rev-vdW-DF2 run on the reaction MoOCl4(g) + 4 SiHCl3(g) + 3 H2(g) → MoSi2(s) + SiCl4(g) + SiCl3OH(g) + 9 HCl(g) (remark: this method missed its lab check, putting depositions too far uphill) finished: reaction energy (electronic) = 2.22 eV, Gibbs reaction energy at 200 °C, all gases at 1 bar each = 0.39 eV, Gibbs reaction energy at 300 °C, all gases at 1 bar each = 0.00 eV, Gibbs reaction energy at 400 °C, all gases at 1 bar each = -0.39 eV
rev-vdW-DF2 run on reaction MoO2I2(g) + 3/8 (CH3)2NNH2(g) → Mo(s) + 3/4 CO2(g) + 3/8 N2(g) + 1/2 H2O(g) + 2 HI(g) (remark: this method missed its lab check, putting depositions too far uphill) finished: reaction energy (electronic) = 1.42 eV, Gibbs reaction energy at 200 °C, all gases at 1 bar each = -0.24 eV, Gibbs reaction energy at 300 °C, all gases at 1 bar each = -0.53 eV, Gibbs reaction energy at 400 °C, all gases at 1 bar each = -0.82 eV
optB88-vdW//rev-vdW-DF2 run on the reaction RuO4(g) + 2 N2H4(g) → Ru(s) + 2 N2(g) + 4 H2O(g) (remark: this method missed its lab check, putting depositions too far uphill) finished: reaction energy (electronic) = -6.76 eV, Gibbs reaction energy at 200 °C, all gases at 1 bar each = -9.14 eV, Gibbs reaction energy at 300 °C, all gases at 1 bar each = -9.58 eV, Gibbs reaction energy at 400 °C, all gases at 1 bar each = -10.03 eV
rev-vdW-DF2 run on the reaction Rh(Me-amd)(CO)2(g) + 2 (CH3)2NNH2(g) → Rh(s) + 2 CH3NCH2(g) + 4 HCN(g) + 2 CO(g) + 11/2 H2(g), Me-amd: N,N'-dimethylacetamidinate (remark: this method missed its lab check, putting depositions too far uphill) finished: reaction energy (electronic) = 8.62 eV, Gibbs reaction energy at 200 °C, all gases at 1 bar each = -0.10 eV, Gibbs reaction energy at 300 °C, all gases at 1 bar each = -1.57 eV, Gibbs reaction energy at 400 °C, all gases at 1 bar each = -3.05 eV